Simulation summary

| Compound | Symmetry | Case | Functional | Remark | Result |
|---|---|---|---|---|---|
| Tl2PdCl3Br | Amm2 | - | WC | - | hole conductivity effective mass (directional harmonic mean) 0.567 m0 |
| half-Heusler TiRhSb | - | - | HLE17 | - | me* 0.65 m0 |
| Zn2PBr | I-42d | - | DFT-PBEsol | doubtful: two programs disagree under PBEsol | optical birefringence (extraordinary minus ordinary) 0.046 |
| SrSeO4 | I41/a | -2.25% biaxial strain in the (001) plane, other dimensions held | vdW-DF-cx | - | energy difference ΔE with respect to the unstrained lattice 8.957 meV/atom; average in-plane stress (tensile positive) -4.806 GPa |
| Lu2Sc2N2O3 | Cm | - | DFT-PBEsol | - | me* 1.06 m0 |
| Li2GeSe3 | Imm2 | - | BLYP | doubtful | me* 0.38 m0 |
| HfZrSnSe6 | P312 | - | B1WC | - | calculated band gap 0.6 eV |
| Cu5AgO2 | Cm | - | DFT-PBEsol | - | isotropic shear modulus μ (Hill approximation) 24.62 GPa; polycrystalline Young's modulus (Hill) 69.28 GPa; highest phonon frequency at q = 0 for the cell used in the calculation 561.2 1/cm; Poisson's ratio (Voigt–Reuss–Hill average) 0.407; longitudinal sound speed in the polycrystalline material 4.381 km s⁻¹; transverse wave speed cT in a polycrystalline solid 1.735 km s⁻¹ |
| Cs2Mg2Si2O7 | P-31m | - | DFT-HSE06 | - | calculated minimum direct band gap 6.215 eV |
| SrAg2Ga2 | I4/mmm | - | DFT-r2SCAN | - | formation energy per atom -0.3 eV per atom |
| Li2SiSe3 | Imm2 | on the lattice of Li2GeSe3 | DFT-PBEsol | without LO-TO splitting | highest phonon wavenumber at q = 0 (without LO–TO splitting) 467 1/cm |
| ordered Na2Se0.5S0.5 | P4/mmm | - | DFT (LDA) | - | mixing energy relative to Na2S and Na2Se in the Fm-3m structure 4.028 meV/atom |
| Cu2Sb-type MnAlGe | P4/nmm | at 20 GPa | PET-OMat-S (machine-learned potential) | - | minimum optical phonon frequency ω_min at the Γ point (imaginary modes negative) 140.8 1/cm |
| Y3CoAl3Si2 | P-62m | - | SevenNet-0 (machine-learned potential) | - | isotropic shear modulus μ (Hill approximation) 27.97 GPa; polycrystalline Young's modulus (Hill) 75.67 GPa; c11 108.9 GPa; c12 69.40 GPa; c13 68.70 GPa; c33 146.1 GPa |
| ZrNbTi2Ge2 | I4mm | - | OFR2 | - | near-Fermi-level density of states (DOS, window half-width ≈ 0.4 eV) 0.775 states/eV per atom |
| BeAl2SiN4 | I-42m | - | PET-OMAD-S (machine-learned potential) | - | isotropic shear modulus μ (Hill approximation) 135.2 GPa; polycrystalline Young's modulus (Hill) 332.2 GPa; c11 309.6 GPa; c12 146.5 GPa; c13 148.1 GPa; c33 335.0 GPa |
| BaPdAlGa | R3m | - | DFT-r2SCAN | - | formation energy per atom -0.6 eV per atom |
| Ni3C | R-3c | +2.4% biaxial strain in the (0001) plane, other dimensions held | DFT-HSE06 | - | calculated band gap 0.0 eV |
| Ni9Cu2Ag | C2/m | - | optB88-vdW | - | net magnetization 0.4 μ_B/atom |
| ZrAu4 | I4/m | - | PET-OMat-S (machine-learned potential) | - | c44 51.99 GPa; Poisson's ratio (Voigt–Reuss–Hill average) 0.380; longitudinal sound speed in the polycrystalline material 3.467 km s⁻¹; transverse wave speed cT in a polycrystalline solid 1.528 km s⁻¹; Debye temperature from elastic constants 194.6 K |
| Sr4Zr3PbO12 | Im-3m | - | DFT-PBEsol | - | minimum optical phonon frequency ω_min at the Γ point (imaginary modes negative) -176.7 1/cm; average ε∞ 4.701; long-wavelength index of refraction (isotropic average) 2.168; optical birefringence (extraordinary minus ordinary) 0.000 |
| ScGeO | P4/nmm | - | vdW-DF3-opt2 | doubtful | near-Fermi-level density of states (DOS, window half-width ≈ 0.2 eV) 0.387 states/eV per atom |
| Cd4HgTe5 | I-4m2 | - | PET-OMat-S (machine-learned potential) | - | minimum optical phonon frequency ω_min at the Γ point (imaginary modes negative) 22.55 1/cm; κl,avg (300 K) 1.911 W/m·K; κL perpendicular to c at 300 K 2.168 W/m·K; lattice thermal conductivity (κxx + κyy + κzz)/3 at 300 K with one isotope per element 1.923 W/m·K |
| VMo3Ga2C2 | P3m1 | - | SevenNet-l3i5 (machine-learned potential) | - | K0 185 GPa |
| Co2NiGe2 | R3m | at 4 GPa | DFT-PBEsol | without LO-TO splitting | highest phonon wavenumber at q = 0 (without LO–TO splitting) 287 1/cm |
| cubic Zr3N4 | - | +2% biaxial strain in the (001) plane | DFT-PBEsol | - | energy difference ΔE with respect to the unstrained lattice 11.67 meV/atom; average in-plane stress (tensile positive) 8.174 GPa |
| ordered BaSe0.75Te0.25 | Pmmm | - | DFT-PBEsol | - | formation energy per atom -2.0 eV per atom |
| Zn4SSe2Te | Pmm2 | +3.6% shear strain between [100] and [010] | DFT-HSE06 | - | calculated minimum direct band gap 1.976 eV; energy difference ΔE with respect to the unstrained lattice 1.796 meV/atom; tangential stress 0.675 GPa |
| Cd5SSe3Te | Imm2 | - | PET-OMat-S (machine-learned potential) | - | isotropic shear modulus μ (Hill approximation) 15.38 GPa; polycrystalline Young's modulus (Hill) 41.31 GPa; Poisson's ratio (Voigt–Reuss–Hill average) 0.343; longitudinal sound speed in the polycrystalline material 3.500 km s⁻¹; transverse wave speed cT in a polycrystalline solid 1.712 km s⁻¹; Debye temperature from elastic constants 183.6 K |
| beta-cristobalite SiO2 | I-42d | +4.5% biaxial strain in the (100) plane | DFT-r2SCAN | - | energy difference ΔE with respect to the unstrained lattice 18.08 meV/atom; average in-plane stress (tensile positive) 4.459 GPa |
| Li2TiF6 | P-31m | - | r²SCAN+D3(BJ) | without LO-TO splitting | highest phonon wavenumber at q = 0 (without LO–TO splitting) 611 1/cm |
| CaMnSi2O6 | R-3 | -3% uniaxial strain along [11-20], other dimensions held | rigid-ion Morse (force field) | without LO-TO splitting | highest phonon wavenumber at q = 0 (without LO–TO splitting) 938 1/cm |